| Crystal | System | Method | Remark | Transition level below conduction band (+1/-1) [eV] |
|---|---|---|---|---|
| one Cl atom replacing one O atom in a-InGaZnO4 cooled at a rate of 270 K ps⁻¹ | where the host O had bonds of 1.84, 2.05, 2.14 and 2.18 Å to Ga, Zn, In and Zn, respectively | HSE06 (relaxed in HSE06) | a learned potential made the glass; not checked against measurements; one site in one model | -0.41 |